Simulation summary

At the HSE06 level, Hg_Zn in ZnPdLa in Pnma (1 in 8) (remark: doubtful: it relaxed to a cell whose proportions differ from the given one's by over 8%) shows a D(E) averaged from about 0.4 eV below to about 0.4 eV above EF of 0.497 states/eV per atom.

According to PBEsol, B_i× in scandium monoselenide in P63/mmc (36-atom cell) has a D(E) averaged from about 0.4 eV below to about 0.4 eV above EF of 0.660 states/eV per atom.

According to LDA, a neutral O interstitial in V2ReMoS8 in Pmm2 (24-atom cell) has a D(E) averaged from about 0.4 eV below to about 0.4 eV above EF of 0.342 states/eV per atom.

At the r²SCAN level, W3NbS8 in Pm shows a D(E) averaged from about 0.4 eV below to about 0.4 eV above EF of 0.262 states/eV per atom.

At the PBEsol level, Cu substituting for Hf in Hf2Si in I4/mcm (25% Cu) shows a D(E) averaged from about 0.4 eV below to about 0.4 eV above EF of 0.662 states/eV per atom.

At the r²SCAN level, F_N in hexagonal tricobalt nitride (1 in 6) shows a D(E) averaged from about 0.4 eV below to about 0.4 eV above EF of 0.820 states/eV per atom, a spin polarisation of the electronic states near the Fermi level of -62.17 %, a total spin moment per cell of 26.98 Bohr magnetons and a maximum atom-resolved spin moment of 1.994 Bohr magnetons.

At the HSE06 level, Hf3Sc2YN6 in C2/m shows a D(E) averaged from about 0.4 eV below to about 0.4 eV above EF of 0.178 states/eV per atom.

At the LDA level, ZrTiCSe in P63mc shows a D(E) averaged from about 0.4 eV below to about 0.4 eV above EF of 0.295 states/eV per atom.